Relaxed structures from a DFT study of the aqueous cleavage of the Si-Si bond of Si(OH)-Si at a corner of a ten-atom cage cut from silicon and capped with H, as on a (111) face (a cluster model of silicon) by OH⁻ with N(CH3)4⁺; 3 further explicit waters, its parts already together

They can include metastable forms and fragments. Learned potentials proposed many of the starting structures.

The reactants' complex (4 C, 35 H, 1 N, 5 O and 10 Si atoms, singlet), relaxed in B3LYP-D4 in a continuum of water:
55
pbc="F F F"
O 0.153 -0.743 2.077
Si -1.041 -0.21 1.12
Si -3.147 -0.189 2.198
Si -4.868 0.593 0.799
Si -5.038 -0.755 -1.114
Si -2.978 -0.78 -2.235
Si -2.413 1.398 -2.899
Si -2.33 2.806 -1.024
Si -4.399 2.776 0.081
Si -0.681 2.027 0.453
Si -1.343 -1.603 -0.766
O 1.414 -3.019 1.709
C 4.328 -0.585 -2.419
N 3.21 0.001 -1.611
C 2.806 -0.969 -0.541
C 3.67 1.278 -0.974
C 2.041 0.282 -2.507
O -0.225 -1.321 4.643
O 3.593 -1.781 3.002
O 2.285 0.691 2.645
H 2.891 -2.323 2.576
H -3.512 -1.559 2.667
H -3.106 0.678 3.413
H -6.17 0.582 1.53
H -6.111 -0.23 -2.005
H -5.412 -2.147 -0.732
H -3.078 -1.655 -3.441
H -1.085 1.388 -3.576
H -3.412 1.909 -3.88
H -2.018 4.199 -1.462
H -4.353 3.704 1.247
H -5.48 3.251 -0.828
H -0.679 2.902 1.663
H 0.651 2.196 -0.193
H -0.077 -1.801 -1.522
H -1.778 -2.955 -0.302
H 0.951 -3.681 2.241
H 5.175 -0.78 -1.751
H 4.611 0.136 -3.195
H 3.976 -1.518 -2.874
H 1.991 -0.528 0.043
H 3.672 -1.158 0.102
H 2.471 -1.896 -1.018
H 2.841 1.691 -0.389
H 4.523 1.054 -0.323
H 3.966 1.975 -1.767
H 2.356 0.999 -3.275
H 1.23 0.702 -1.903
H 1.722 -0.66 -2.968
H -0.091 -1.099 3.677
H 0.653 -1.583 4.955
H 0.883 -2.172 1.825
H 3.232 -0.869 2.94
H 1.44 0.191 2.424
H 2.09 1.159 3.469

The products' complex (4 C, 35 H, 1 N, 5 O and 10 Si atoms, singlet), relaxed in B3LYP-D4 in a continuum of water:
55
pbc="F F F"
O -0.123 0.529 0.487
Si 1.17 1.584 0.582
Si 0.443 3.375 1.957
Si -1.776 3.846 1.365
Si -1.919 4.488 -0.887
Si -0.948 2.869 -2.281
Si -2.156 0.855 -2.126
Si -3.557 0.68 -0.251
Si -3.009 1.869 1.699
Si -3.876 -1.575 0.31
Si 1.259 2.441 -1.619
O 2.529 0.92 1.108
C 2.133 -2.554 0.242
N 1.306 -2.931 -0.951
C 1.632 -4.334 -1.364
C 1.605 -1.994 -2.081
C -0.148 -2.837 -0.598
O -0.281 -1.105 2.688
O 2.359 -0.667 3.166
O 4.368 0.103 -0.586
H -2.647 -2.133 0.927
H 0.466 3.031 3.411
H 1.286 4.597 1.794
H -2.377 4.923 2.208
H -3.35 4.684 -1.264
H -1.231 5.796 -1.084
H -1.022 3.353 -3.693
H -3.062 0.762 -3.31
H -1.239 -0.31 -2.215
H -4.886 1.207 -0.688
H -4.31 2.216 2.346
H -2.295 0.983 2.658
H -4.203 -2.393 -0.89
H -4.989 -1.725 1.287
H 2.063 3.697 -1.684
H 1.863 1.487 -2.596
H 2.571 -0.154 3.959
H 1.907 -1.517 0.509
H 3.191 -2.653 -0.024
H 1.879 -3.228 1.068
H 2.696 -4.383 -1.624
H 1.013 -4.594 -2.231
H 1.412 -5.004 -0.524
H 0.996 -2.284 -2.945
H 2.672 -2.066 -2.321
H 1.354 -0.976 -1.765
H -0.364 -1.805 -0.307
H -0.739 -3.117 -1.478
H -0.35 -3.52 0.234
H -0.262 -0.056 1.271
H 0.658 -0.972 2.983
H 2.463 -0.022 2.389
H -0.825 -0.658 3.353
H 3.662 0.424 0.057
H 4.982 0.847 -0.667

An intermediate (4 C, 35 H, 1 N, 5 O and 10 Si atoms, singlet), relaxed in B3LYP-D4 in a continuum of water:
55
pbc="F F F"
O 1.175 -0.558 0.571
Si 0.135 -0.514 1.861
Si -0.756 -2.678 2.251
Si -2.928 -3.114 1.459
Si -4.312 -1.245 1.757
Si -3.433 0.546 0.523
Si -3.25 -0.039 -1.747
Si -2.199 -2.08 -2.264
Si -3.069 -3.702 -0.808
Si 0.158 -2.053 -2.08
Si -1.48 1.193 1.648
O 1.041 -0.053 3.176
C 0.238 1.929 -2.002
N 1.655 2.402 -1.874
C 2.584 1.332 -2.365
C 1.843 3.641 -2.694
C 1.957 2.702 -0.436
O 3.22 -1.544 3.627
O 2.028 2.556 3.167
O 3.83 -1.084 1.003
H 0.882 -1.077 -0.262
H 0.19 -3.705 1.725
H -0.809 -2.863 3.733
H -3.464 -4.245 2.278
H -4.407 -0.867 3.197
H -5.688 -1.577 1.291
H -4.38 1.699 0.612
H -4.662 -0.063 -2.24
H -2.593 1.092 -2.466
H -2.799 -2.43 -3.599
H -4.513 -3.98 -1.071
H -2.354 -4.999 -1.009
H 0.45 -1.338 -3.391
H 0.372 -3.481 -2.563
H -0.871 2.4 1.026
H -1.906 1.577 3.027
H 1.82 -0.629 3.42
H 0.12 1.016 -1.408
H -0.429 2.715 -1.63
H 0.034 1.72 -3.059
H 3.614 1.695 -2.266
H 2.349 1.123 -3.415
H 2.433 0.434 -1.756
H 2.882 3.973 -2.59
H 1.62 3.404 -3.741
H 1.156 4.411 -2.322
H 1.27 3.483 -0.092
H 2.995 3.045 -0.364
H 1.813 1.785 0.145
H 3.551 -1.489 2.694
H 3.016 -2.481 3.77
H 1.668 1.641 3.188
H 1.244 3.123 3.123
H 4.069 -1.854 0.465
H 2.887 -0.896 0.775
